Simulation summary

With HSE, we obtain for NiPd₂Pt₆ [C2/m, no. 12] a computed band gap of 0.00 eV.